DFT results

r²SCAN+rVV10 gives TlRbGe2Te3 (C2) a magnetization M of 0.00 Bohr magnetons per atom.
r²SCAN predicts that ZrAl2N3 (P63mc) has a magnetization M of 0.00 Bohr magnetons per atom.